Calculated properties

Q: What does r²SCAN give for copper substituting for silver (Cu(Ag)) (6-fold site) in Ag₅Se₄ (I4/m) (1 in 15)?
A: The density of states within about 0.4 eV of the Fermi level is 0.493 states/eV per atom.

Q: What does LDA give for ScHfIrCu (F-43m)?
A: The density of states within about 0.4 eV of the Fermi level is 0.679 states/eV per atom.